DFT results

When Cu_Al at the coincidence-site-lattice interface between Al-terminated θ-CuAl2(001) and N-terminated WC-type TaN(0001) (one antisite atom per 1.08 nm², matched at 3:15 surface cells, rotated by 15°, TaN strained by 0.1% and -3.7%) is calculated with RPBE (remark: not checked against measurements; an idealized interface, with no sites tried inside the TaN), the segregation energy at the most stable site, relative to a substitutional site in bulk CuAl2 (negative = favorable segregation) is -0.61 eV.
We ran r2SCAN on Ru substituting for Cu at the coincidence interface of Al-terminated θ-CuAl2(001) with O-terminated α-quartz SiO2(0001) (substituting on the most compressed Cu site, one solute atom per 1.08 nm², matched at 3:5 surface cells, rotated by 15°, SiO2 strained by 3.5% and -0.4%) (remark: not checked against measurements; an idealized interface, with no sites tried inside the SiO2; the partner has distorted) and found that its segregation energy from substitutional solution in the CuAl2 bulk (negative when the solute is bound) is 0.22 eV.